Calculated properties

[r2SCAN+rVV10] LiMnIrO6 in P312, (11-20) surface, 7.5 Å film (remark: doubtful): electron affinity (EA) = 6.63 eV